rev-vdW-DF2 gives the surface reaction CHNH2_ads → NH2_ads + CH_ads on CoSi2(111), Si termination a d(C–N) at the transition state for the bond being cleaved of 2.22 Å, a magnitude of the TS imaginary frequency with the slab atoms held fixed of 276 cm^-1, a net adsorbate charge at the transition state from Bader analysis of -1.33 e and a zero-point vibrational energy correction to the forward reaction barrier of -0.10 eV.
transition-state theory on r²SCAN+rVV10 gives (cyclopentadienyl)tris(dimethylamido)hafnium adsorbed on a full inhibitor layer of benzenethiol (bound by PhSH + OH* → C6H5S* + H2O; 4.2 per nm²), less one molecule per cell, on amorphous HfO2 with 6.7×10¹⁴ OH/cm² (1.19 nm² surface unit cell, gas-phase pressure of 10 Pa) (remark: not checked against measurements; one patch of a glass that a learned potential made; with estimated vibrations) a common logarithm of the fraction of sites occupied by the intact molecule at equilibrium at 250 °C, disregarding reactions of -7.5.